Simulation summary

According to HSE06 hybrid DFT, a (110)-oriented film of KF (potassium fluoride) (thickness ≈ 11 Å, Ag substituted for the outermost K) has an ionization energy of 7.6 eV.
According to DFT (PBEsol), substitutional sulfur on the phosphorus site in tetragonal SnCa₂PCl₃ [P4/mmm, tetragonal] (sublattice concentration 1/4) has a substitution energy of -1.0 eV.